Computed values

W(OH)Cl₄(ads) → WCl₄(ads) + OH(ads) on Si-terminated t-WSi₂(112) | rev-vdW-DF2 (remark: this method missed its lab check; the surface itself rearranges; a reactant or product has no intact minimum) | intrinsic activation energy of the surface step, from the adsorbed reactant 0.33 eV
hydrolytic Si–N scission by the acid H₃O⁺(aq) in a SiF₃-NH₂ cluster representing silicon nitride, 3 additional explicit H₂O, etchant at 1 mol L⁻¹, associative reaction path | r2SCAN-D4/SMD//B3LYP-D4 (remark: this method missed its lab check; a structure keeps a stray imaginary mode; probably too high, as the hydronium must stay beside the bond) | Gibbs energy ΔG of transition state 3 (hydrogen transfer step) with respect to infinitely separated reactants at 25 °C -23.0 kJ mol⁻¹
wurtzite AlN with Ca on 8.33% of the cation sites and Zr on 8.33% of the cation sites, (0001) film at 0% biaxial strain, one quasi-random Al40Ca4Zr4N48 cell | HSE06 on r2SCAN+rVV10 geometries (remark: this method missed its lab check) | theoretical band gap (counting any defect levels) 3.46 eV
interstitial H in amorphous In-Ga-Zn oxide (In:Ga:Zn = 3:1:1), mean over samples, Fermi level at the conduction band minimum, against ½H2 | HISS (remark: a learned potential made the glass; not checked against measurements) | formation energy E^f[X^q] of the lowest-energy site, q = +1 -1.03 eV | formation energy E_f at the most favorable site for charge -1, with the -1 state restricted to the hydride 0.56 eV
monoclinic (P21/c) Hf0.5Zr0.5O2 with Lu on 12.5% of the cation sites and Ta on 12.5% of the cation sites, stress-free, one quasi-random Hf12Zr12Lu4Ta4O64 cell | r2SCAN+rVV10 (remark: not checked against measurements) | minimum pseudocubic lattice parameter 5.106 angstrom | intermediate pseudo-cubic cell parameter 5.214 angstrom | long-axis lattice parameter of the pseudocubic cell 5.265 angstrom
adsorbed Si atom on the Si termination of C54 TiSi₂(111), top atoms shifted to the lowest form found in the cut's own cell, with a the shortest axis and c the longest | RPBE + transition-state theory with r2SCAN vibrations (remark: the same calculation in r2SCAN missed its lab check on pure metals' adatoms; a lower path may exist; the path runs obliquely to this direction) | decimal logarithm of the defect diffusivity in cm²/s for surface migration along [1̄10] at 300 °C -7.3 | log10 of the mass-transfer surface diffusivity δ_s·D_s in cm^3/s along [1̄10] at 100 °C, stoichiometric composition -26.0 | log10 of the mass-transfer surface diffusivity δ_s·D_s in cm^3/s along [1̄10] at 300 °C, stoichiometric composition -20.3 | log10 of the mass-transfer surface diffusivity δ_s·D_s in cm^3/s along [1̄10] at 400 °C, stoichiometric composition -18.7
3-layer stack of WSi2N4 in AbBcBbA CaAbAaC AcCbCcA stacking, stacking listed bottom to top, anions in uppercase | optB86b-vdW (remark: not checked against measurements) | ΔV (electrostatic potential averaged over atomic sites, layer 2 − layer 1, counted from the bottom) -132.4 mV | ΔV (electrostatic potential averaged over atomic sites, layer 3 − layer 2, counted from the bottom) -3.9 mV
gaseous AlH2(NMe3), name: dihydrido(trimethylamine)aluminium | B2GP-PLYP-D3(BJ)//ωB97X-D3(BJ) (remark: not checked against measurements) | IP_vert 6.08 eV | IE_ad 5.14 eV | adiabatic electron affinity 0.11 eV | negative-ion vertical detachment energy 0.51 eV
gaseous 4-MeC6H4NH2, name: 4-methylaniline | ωB97X-D3(BJ) | N-H bond distance 1.008 angstrom | N-C bond distance 1.402 angstrom | C-C bond length (min.) 1.393 angstrom | longest C–C bond distance 1.511 angstrom | shortest C–H bond length 1.095 angstrom | largest carbon–hydrogen bond length 1.104 angstrom
the gas-phase reaction AlCl2(NHiPr) → AlHCl2 + HN=CMe2 | transition-state theory on CCSD(T)//PBE0-D3(BJ) (remark: not checked against measurements; the saddle lies below the separated products) | lg(k∞/s⁻¹) at T = 200 °C -2.2 | lg(k∞/s⁻¹) at T = 300 °C 0.5 | lg(k∞/s⁻¹) at T = 400 °C 2.4
amorphous In-Ga oxide (In:Ga = 3:1), O atom (neighbours Ga at 1.84 Å (which has 4 O), In at 2.10 Å (6 O), In at 2.17 Å (6 O); 2.51 Å from the defect) at an O vacancy (charge 0; the missing O was bonded to 1 In and 2 Ga; nearest metals Ga at 1.5 Å, In at 1.9 Å, Ga at 2.4 Å, Ga at 2.7 Å and Ga at 3.5 Å) | DFT (r2SCAN) (remark: not checked against measurements; a learned potential made the glass; with the core hole its sign may differ) | initial-state contribution to the O 1s binding energy shift from the average over O atoms in the defect-free film -0.59 eV | change in the atom's initial-state O 1s binding energy on introducing the defect 0.40 eV
4H-SiC(000-1), with one H on each top C atom, recoil ejection of CH from the surface, COM kick to CH along the outward normal, 3 C-Si bonds to slab, group's C at depth 1.10 Å from topmost atom, A_cell = 0.98 nm², T = 0 K | r2SCAN molecular dynamics (remark: not checked against measurements) | estimated outward kinetic energy of the ejected CH after a recoil of 11.87 eV 0.13 eV | estimated outward kinetic energy of the ejected CH after a recoil of 15.04 eV 3.85 eV